First-principles data

compound; symmetry; functional; result
BaSr4Al9; R-3m; r²SCAN; "ε″ (interband, 3 eV) 14; ε″ (interband, 5 eV) 4.6"
Nb2SnTi; No. 131; r²SCAN; "ε″ (interband, 0.5 eV) 82; ε″ (interband, 0.75 eV) 50; ε″ (interband, 1 eV) 38; ε″ (interband, 1.25 eV) 32; ε″ (interband, 1.5 eV) 29; ε″ (interband, 2 eV) 23"